Computed values

F2SeSr2 (I4/mmm) by DFT-HSE06 → E_f -3.3 eV/atom
L12 GeMn3 (Pm-3m), +2% equibiaxial strain in (001), other strain components zero by DFT-r2SCAN → average nearest-neighbor distance ⟨dNN⟩ 2.702 Å, shortest bond length from Ge to its first coordination sphere 2.702 Å, longest Ge–neighbour distance in the first coordination sphere 2.729 Å
Co3Ni2 (I4/mmm) by DFT (LDA) → volume 10 Å3/atom
CdMg2O4Zn (P-4m2) by DFT-PBEsol → total (electronic + ionic) dielectric constant 8
CuPtW (P4/nmm) by DFT-r2SCAN (remark: without LO-TO splitting) → highest Γ-point phonon frequency 231 cm^-1
AsBe4P3Ra2 (Amm2) by DFT-r2SCAN → unit cell dimension a 5.412 Å, b-axis length 5.410 Å, unit cell dimension c 13.22 Å, D_calc 5.627 g/cm^3, average nearest-neighbor distance ⟨dNN⟩ 2.486 Å
CdZn4STe4 (I-4) by DFT-r2SCAN → lowest zone-center optical phonon frequency (negative if imaginary) 58.23 cm^-1
RhTi2Zr (P4/mmm) by DFT-HSE06 → computed band gap 0.0 eV
CdTe3Zn2 (P31m) by OFR2 → effective mass of electrons 0.10 mₑ
BaBiO6Sb (P312) by DFT-HSE06 → lowest zone-center optical phonon frequency (negative if imaginary) 85.86 cm^-1
CsF5RbSb (Amm2) by DFT (LDA) → volume 19 Å3/atom
K2NaVO8 (I-42m) by DFT-PBEsol (remark: doubtful) → ε∞ (isotropic average) 3.035, long-wavelength index of refraction (isotropic average) 1.742